Calculated properties

* Co<sub>2</sub>NiSn [P4/mmm, tetragonal]: GAM volume per atom 13.2 A^3/atom